{"formula": "Ag4Pd2Ba", "sg": "I4/mmm, no. 139", "case": "neutral missing barium atom (v_Ba), 28-atom simulation cell", "xc": "HSE12s", "density of states within about 0.4 eV of the Fermi level [states/eV per atom]": 0.270}
{"formula": "La5Si2Te", "sg": "Fmmm, no. 69", "case": "neutral missing lanthanum atom (v_La) (3-fold site), 32-atom simulation cell", "xc": "DFT-PBEsol", "density of states within about 0.4 eV of the Fermi level [states/eV per atom]": 1.052}
{"formula": "Al4SrBaGe4", "sg": "Cmmm, no. 65", "xc": "DFT-HSE06", "density of states within about 0.4 eV of the Fermi level [states/eV per atom]": 0.165}
{"formula": "Ni2HfSi2", "sg": "I4/mmm, no. 139", "xc": "DFT-PBEsol", "density of states within about 0.4 eV of the Fermi level [states/eV per atom]": 0.554}
{"formula": "Sn3CuAg11Sb", "sg": "Pmm2, no. 25", "xc": "r2SCAN+D3(BJ)-ATM", "density of states within about 0.4 eV of the Fermi level [states/eV per atom]": 0.252}
{"formula": "PdMoP2", "sg": "P63/mmc", "xc": "DFT-r2SCAN", "density of states within about 0.4 eV of the Fermi level [states/eV per atom]": 0.311}
{"formula": "B2 FeCo", "sg": "Pm-3m, no. 221", "case": "antimony dopant on an iron site (Sb_Fe), substitution level 1/16", "xc": "DFT-PBEsol", "density of states within about 0.4 eV of the Fermi level [states/eV per atom]": 0.940, "spin polarisation near the Fermi level [%]": -63.81, "net spin moment of the cell [μB]": 67.48, "largest spin moment on one atom [μB]": 2.745}
{"formula": "TaHf3S7Se", "sg": "P3m1, no. 156", "case": "chlorine dopant on a sulfur site (Cl_S) (site 4 of 7), substitution level 1/28", "xc": "DFT (LDA)", "remark": "doubtful: the average over energy may be far from the value at the Fermi level itself, and can even change the other way", "density of states within about 0.4 eV of the Fermi level [states/eV per atom]": 0.189}
{"formula": "Hf6GeAs2", "sg": "P31m, no. 157", "xc": "DFT-HSE06", "density of states within about 0.4 eV of the Fermi level [states/eV per atom]": 0.293}
{"formula": "ScIrCoB2", "sg": "I-4m2", "case": "neutral Sc vacancy, 25-atom cell", "xc": "DFT-PBEsol", "density of states within about 0.4 eV of the Fermi level [states/eV per atom]": 0.522}
{"formula": "NiBa2O4", "sg": "Fmmm, no. 69", "xc": "DFT-r2SCAN", "remark": "doubtful: a missing or small moment may come from starting with too little spin, or none", "density of states within about 0.4 eV of the Fermi level [states/eV per atom]": 0.873}
{"formula": "PdCuAl2", "sg": "Fm-3m", "case": "Au substituting for Pd, 1 in 8", "xc": "WC", "density of states within about 0.4 eV of the Fermi level [states/eV per atom]": 0.207}